Calculated properties

[transition-state theory on r²SCAN+rVV10 (no better than guessing on published processes)] pristine TiN(100) against an amorphous HfO₂ surface carrying 6.7 OH groups per nm², initial uptake of tetrakis(tert-butoxo)hafnium with no inhibitor, under 10 Pa of precursor (remark: this method missed its lab check on sticking probabilities; first steps on ideal surfaces, not a film's selectivity; one patch of a glass that a learned potential made; this approach missed its lab check on selectivity; uptake on TiN(100) may be too high): orders of magnitude in uptake-rate ratio, TiN(100) over HfO₂, at 150 °C = 0.0, orders of magnitude in uptake-rate ratio, TiN(100) over HfO₂, at 250 °C = 0.0, orders of magnitude in uptake-rate ratio, TiN(100) over HfO₂, at 350 °C = 0.0